orthorhombic CoPdGe (space group Cmcm), double counting: fixed, bands: pbesol, kelvin: 600 | PBEsol+DMFT at 600 K with a fixed double counting | DMFT magnetic-ion character of the band-edge states (lesser of the two edge values, 0 if there is no gap or a broad band defines it): 0.00 %